Simulation summary

We ran rev-vdW-DF2 on subsurface B interstitial in Si-terminated h-MoSi₂(10-11) (1.4 boron atoms per nm², in the most stable of the sites lying up to 2.15 Å under the surface) and found that its ν_min(B) (lowest of 3 modes, fixed host) is 449 cm-1, its B local vibrational mode (LVM) frequency, middle of three, host frozen is 531 cm-1 and its highest of the three vibrational frequencies of B (host atoms fixed) is 656 cm-1.

We ran r²SCAN on an added boron atom in amorphous TiSi (in one cell, at the most stable site, with nearby atoms Si 2.11, Si 2.15, Si 2.19, Ti 2.30, Ti 2.32, Si 2.37, Ti 2.39, Ti 2.47, Ti 2.77 Å away) (remark: a learned potential made the glass) and found that its boron vibrational wavenumber in the fixed host (lowest of three modes) is 376 cm-1, its vibrational wavenumber of B in the frozen host (intermediate of three modes) is 463 cm-1 and its highest of the three B vibrational frequencies with host atoms fixed is 605 cm-1.

We ran rev-vdW-DF2 on an interstitial B atom beneath the NiSi₂(111) surface with Si termination (2.0 boron atoms per nm², in the most stable of the sites lying up to 2.58 Å under the surface) (remark: a host atom moved far off its site; metastable, as a structure with a displaced host atom lies lower) and found that its ν_min(B) (lowest of 3 modes, fixed host) is 416 cm-1, its B local vibrational mode (LVM) frequency, middle of three, host frozen is 458 cm-1 and its highest of the three vibrational frequencies of B (host atoms fixed) is 683 cm-1.

When the transition state for diffusion of B into the Si-terminated PtSi(011) surface (axes b < a < c, 1.3 B atoms/nm², between its most stable site up to 2.37 Å deep and that 2.37 to 4.73 Å deep) is calculated with rev-vdW-DF2, the B local-mode frequency, lower of two normal to the migration path, host frozen is 583 cm-1 and the upper transverse-mode frequency of boron in the rigid-lattice approximation is 815 cm-1.

When B/Ni(100) (ferromagnetic) (1.8 boron atoms per square nanometre, energetically most favourable site) is calculated with rev-vdW-DF2, the ν_min(B) (lowest of 3 modes, fixed host) is 332 cm-1, the B local vibrational mode (LVM) frequency, middle of three, host frozen is 624 cm-1 and the highest of the three vibrational frequencies of B (host atoms fixed) is 624 cm-1.